crystal; symmetry; system; method; remark; result
orthorhombic Cd1 La2 Pb1; Amm2; -; r²SCAN; -; ⟨vF⟩ 1.867 10⁵ m/s
Ru; Fm-3m; -; PBEsol; doubtful; ⟨vF⟩ 6.936 10⁵ m/s
hcp indium metal; P6₃/mmc; -; LDA; doubtful; ⟨vF⟩ 13.08 10⁵ m/s
hexagonal HfN (hafnium mononitride); P6₃/mmc; +1.6% strain along the [0001] axis, no transverse cell relaxation; PBEsol; doubtful; ⟨vF⟩ 6.400 10⁵ m/s
trigonal Eu1 N2 Sn1; P3m1; -; PBEsol; -; "⟨vF⟩ 0.878 10⁵ m/s; maximum spin magnetic moment on a single atom 6.455 μ_B"
orthorhombic CaS₃ (calcium trisulfide); Pmm2; at 2 GPa; PBE; -; ⟨vF⟩ 13.23 10⁵ m/s
TaAgCo2; P4/mmm; on the lattice of TaRuCo2; PBEsol; -; "⟨vF⟩ 2.822 10⁵ m/s; maximum spin magnetic moment on a single atom 0.000 μ_B; intraband plasma frequency ωp (isotropic average) 2.712 eV; basal-plane Drude plasma energy ħω_p 2.613 eV; c-axis Drude plasma frequency 2.899 eV; direction-averaged resistivity scaling figure of merit (ρ0λ) 31.48 10⁻¹⁶ Ω m²"
trigonal Au1 In1 Se2; P3m1; -; PBE+D3(BJ); doubtful; ⟨vF⟩ 3.745 10⁵ m/s
BaSn; Cmcm; -; PBE; doubtful; ⟨vF⟩ 3.052 10⁵ m/s
hexagonal Pb1 Si1; P6₃/mmc; -; optB86b-vdW; doubtful; ⟨vF⟩ 9.739 10⁵ m/s
hcp palladium; -; +2% equibiaxial strain in (10-10), other strain components zero; r²SCAN; doubtful; ⟨vF⟩ 2.534 10⁵ m/s
alpha-zirconium; P6₃/mmc; biaxially strained by +1.5% in the (10-10) plane; PW91+SOC; doubtful; ⟨vF⟩ 2.846 10⁵ m/s
trigonal B1 Ga1 N1 Sb1; P3m1; -; LDA; doubtful; ⟨vF⟩ 8.697 10⁵ m/s
cubic Cu1 Ni1; Pm-3m; -; r²SCAN; -; "⟨vF⟩ 2.317 10⁵ m/s; maximum spin magnetic moment on a single atom 0.256 μ_B"
WSi2; P6/mmm; -; LAK; doubtful; ⟨vF⟩ 7.745 10⁵ m/s
hexagonal Hf1 N2 Zr1; P-6m2; +2.25% equibiaxial strain in (10-10), other strain components zero; PBEsol; doubtful; ⟨vF⟩ 4.664 10⁵ m/s
CsCl-type LiAu; Pm-3m; +3% shear strain between [001] and [110]; AM05; doubtful; ⟨vF⟩ 8.760 10⁵ m/s
cubic Sb (elemental antimony); Pm-3m; at 2 GPa; PBEsol; -; ⟨vF⟩ 16.33 10⁵ m/s
hexagonal N2 Ti1 W1; P-6m2; biaxially strained by +2% in the (0001) plane; PBEsol; -; "⟨vF⟩ 2.837 10⁵ m/s; E(ε) − E(0) 16.44 meV atom⁻¹; average in-plane stress (tensile positive) 13.43 GPa"
tetragonal La1 Pd2 Sn1; P4/mmm; -; r²SCAN; doubtful; ⟨vF⟩ 5.660 10⁵ m/s
AuCu3-type LaPd₃; -; -; PBEsol; -; ⟨vF⟩ 7.403 10⁵ m/s
orthorhombic C1 Si1 Sn1 Ta1; Pmm2; -1% uniaxial deformation along [001]; PBE; doubtful; ⟨vF⟩ 2.997 10⁵ m/s
B2 PdMn; Pm-3m; -; PBEsol; "not the ground state; doubtful"; ⟨vF⟩ 4.860 10⁵ m/s
hexagonal Nb1 P2 Ta1; P-6m2; biaxially strained by +0.75% in the (0001) plane; PBEsol; -; "⟨vF⟩ 3.805 10⁵ m/s; E(ε) − E(0) 1.465 meV atom⁻¹; average in-plane stress (tensile positive) 2.176 GPa"
rhombohedral Al1 In1 N1 Sb1; R3m; in the InGaNSb lattice; PBE; doubtful; "⟨vF⟩ 4.448 10⁵ m/s; intraband plasma frequency ωp (isotropic average) 2.941 eV; basal-plane Drude plasma energy ħω_p 3.293 eV; ρλ along the c-axis 63.32 10⁻¹⁶ Ω m²"
dhcp gold; -; +1.5% uniaxial deformation along [0001]; PBEsol; -; "⟨vF⟩ 12.97 10⁵ m/s; E(ε) − E(0) 1.016 meV atom⁻¹; stress along the uniaxial loading direction (positive for tension) 1.609 GPa"
hexagonal ZrN (zirconium mononitride); P6₃/mmc; -; r²SCAN; doubtful; ⟨vF⟩ 4.662 10⁵ m/s
SrSn2; P6/mmm; on the lattice of SrGa2; LDA; doubtful; ⟨vF⟩ 6.212 10⁵ m/s
AuAgPdSn; P3m1; -; PBE; doubtful; ⟨vF⟩ 7.124 10⁵ m/s
tetragonal Mo1 N2 Ti1; P4/mmm; -; PBEsol+SOC; -; ⟨vF⟩ 5.546 10⁵ m/s
tetragonal Cu1 Pb1 Te2; P4/mmm; -; r²SCAN; doubtful; ⟨vF⟩ 5.240 10⁵ m/s
HfTiSiGe; Pmmm; -; PBE; doubtful; ⟨vF⟩ 3.756 10⁵ m/s